Calculated properties

Hf2NbO6 (space group P-3m1, No. 164); MACE-MPA-0 (machine-learned potential) (remark: without LO-TO splitting); maximum zone-center phonon frequency (no LO-TO splitting): 595 cm-1
CaCdSn (space group P-62m, No. 189); PBE+D3(BJ); enthalpy of formation: -0.5 eV per atom
Al2InGaO6 (space group R3, No. 146); DFT (r2SCAN) (remark: doubtful); hole eff. mass (directional harmonic avg.): 1.843 m₀
SnTi2CGe2 (space group P3m1); DFT (LDA) (remark: doubtful: it includes the strain energy of another functional's geometry); enthalpy of formation: 0.2 eV per atom
Cs2NaInF6 (space group Fm-3m, No. 225); DFT (r2SCAN); electron band mass: 0.59 m₀
BaPd2P2 (space group P4/mmm, No. 123); MACE-MPA-0 (machine-learned potential); V/N: 21 Å³/atom
ZrSn3S4Se4 (space group P3m1), +1.2% biaxial strain in the (0001) plane; PBE+D3(BJ); E(ε) − E(0): 2.626 meV/atom; direction-averaged in-plane stress σip (positive for tension): 1.571 GPa
Zr4Mo5Fe3 (space group C2/m), +1% uniaxial strain along [010]; EAM (force field); V/N: 17 Å³/atom